Computed values

Formula, Symmetry, System, Functional, Result
WIr2In, P4/mmm, -, r2SCAN, D(E) averaged from about 0.2 eV below to about 0.2 eV above EF 0.423 states/eV per atom; avg. Fermi velocity vF 7.243 10⁵ m/s
CsBH4, F-43m, -, HISS, calculated direct band gap 7.492 eV
BaCuAs, P213, "La atom occupying a Ba lattice site, 1 in 16", r2SCAN+rVV10, substitution energy E_sub 0.43 eV
BaMg5Ga2(010) surface, Immm, 12.2 Å film, r2SCAN, surface energy 0.73 J m⁻²